First-principles data

With HSE06 ΔSCF on r2SCAN+rVV10 geometries, we obtain for a surface O atom (bonded to H and Hf, and to Si of the adsorbate; 0.2 Å above the adsorbate-free surface's top heavy atom) beside intact adsorbed SiF2 on hydroxylated monoclinic HfO2(-111), with 2.3 terminal OH and 2.3 bridging OH per nm² (coverage 0.76 per nm²) (remark: its lab check passed, but had no case like this) a BE(O 1s) relative to E_vac of the surface prior to adsorption (single-line experimental calibration) of 538.22 eV and a XPS chemical shift of O 1s from the substrate component of 3.02 eV.
With HSE06 ΔSCF on r2SCAN+rVV10 geometries, we obtain for a surface O atom (bonded to 4 Zn; 1.7 Å below the adsorbate-free surface's top heavy atom) beside reacted hexafluoroacetylacetone (enol) (split into C5HF6O2 (on Zn) and H (on O)) on fluorinated w-ZnO(10-10), 11.9 F nm⁻² (at a coverage of 0.75/nm²) (remark: its lab check passed, but had no case like this; the surface is metastable, as it has a lower form; other products may be lower) a BE(O 1s) relative to E_vac of the surface prior to adsorption (single-line experimental calibration) of 537.00 eV and a XPS chemical shift of O 1s from the substrate component of -0.24 eV.